First-principles data

With rev-vdW-DF2, we obtain for manganese(II) iodide (C2/m, monoclinic) a formation energy of -0.68 eV/atom. When MnI2 (P-3m1) is measured, the formation enthalpy is -242.8 kJ/mol (298 K).